First-principles data

Mg5Tl (Cm) by r2SCAN -> mass density 3.87 g/cm³, energy above the convex hull of competing phases 34 meV atom⁻¹, E_coh 1.77 eV atom⁻¹, N(E_F) 0.35 per eV per atom
RbAg2NbS4 (C2) by r²SCAN+rVV10 -> mass density 3.93 g/cm³, energy above the convex hull of competing phases 55 meV atom⁻¹, E_coh 4.10 eV atom⁻¹
Lu3Pt2CuIn3 (P-62m) by r2SCAN -> mass density 12.04 g/cm³, energy above the convex hull of competing phases -39 meV atom⁻¹, E_coh 4.85 eV atom⁻¹, N(E_F) 0.46 per eV per atom
GdMgAu2 (Fm-3m) by r2SCAN -> mass density 11.39 g/cm³, energy above the convex hull of competing phases 17 meV atom⁻¹, E_coh 3.91 eV atom⁻¹, N(E_F) 0.50 per eV per atom